Computed values

1. Hf2PtSe4Te2 [Cm, No. 8], nanosheet, layer number N = 1: rVV10 formation energy -0.7 eV/atom
2. BeSnSb2 [I-42d, No. 122]: r2SCAN+D3(BJ) (remark: doubtful: it includes the strain energy of another functional's geometry) formation energy 0.0 eV/atom
3. magnesium telluride [P4_2/mnm, No. 136]: HSE06 formation energy -1.0 eV/atom; vs experimental value: MgTe (wurtzite (B4), P63mc): formation enthalpy = -208 kJ/mol, or -1.08 eV/atom (298 K)
4. AgInSe2 [Pna21]: PBEsol formation energy -0.4 eV/atom; vs experimental value: AgInSe2 (I-42d): formation enthalpy = -241.8 kJ/mol
5. Ti2ZrMoSe8 [C2/m, No. 12]: rVV10 formation energy -0.9 eV/atom
6. PbBi2Po4 [R-3m, No. 166], nanosheet, layer number N = 1: SCAN+rVV10 (remark: doubtful: it includes the strain energy of another functional's geometry) formation energy 0.0 eV/atom
7. RuNi2Cu2 [R-3m, No. 166]: PET-OMat-S (machine-learned potential) formation energy 0.1 eV/atom
8. Bi4O7 [P-1]: GAM (remark: doubtful: it includes the strain energy of another functional's geometry) formation energy -1.0 eV/atom
9. HfZrMoGe2 [Cmmm, No. 65]: PBEsol formation energy -0.7 eV/atom
10. RuRh3Co2 [P3m1, No. 156]: r2SCAN formation energy 0.1 eV/atom
11. InRhF6 [C2/m]: rVV10 formation energy -2.1 eV/atom
12. NiAl2B2 [P4/mbm, No. 127]: PET-OMat-S (machine-learned potential) formation energy -0.2 eV/atom
13. SnGe3Se3Te [Cm, No. 8]: PBEsol formation energy -0.3 eV/atom
14. Ti2MoGe2Si4 [C222, No. 21]: r2SCAN formation energy -0.4 eV/atom
15. ZrSn2S5Se [Cm, No. 8], nanosheet, layer number N = 1: PET-OMat-S+D3(BJ) (machine-learned potential) formation energy -0.8 eV/atom
16. Ru2In3Pb [Fmmm, No. 69]: PET-OMAD-S (machine-learned potential) formation energy 0.1 eV/atom
17. ScInO3 [R-3, No. 148]: PBEsol formation energy -2.6 eV/atom
18. Nb4InB2P [P-6m2, No. 187]: HSE06 (remark: doubtful: it includes the strain energy of another functional's geometry) formation energy -0.8 eV/atom
19. Ca3InO [P6_3/mmc, No. 194]: HSE06 (remark: doubtful: it includes the strain energy of another functional's geometry) formation energy -1.4 eV/atom
20. TaWMo [I4mm, No. 107]: HSE06 (remark: doubtful: it includes the strain energy of another functional's geometry) formation energy -0.2 eV/atom
21. Ga4PBi3 [P-43m]: HSE06 (remark: doubtful: it includes the strain energy of another functional's geometry) formation energy -0.1 eV/atom
22. Sc2TaC2 [C2/c, No. 15]: vdW-DF-cx (remark: doubtful: it includes the strain energy of another functional's geometry) formation energy -0.7 eV/atom
23. V3Rh7 [C2/m, No. 12]: HSE06 (remark: doubtful: it includes the strain energy of another functional's geometry) formation energy -0.5 eV/atom
24. CdHg2STe2 [Cmc2_1, No. 36]: PBEsol formation energy -0.3 eV/atom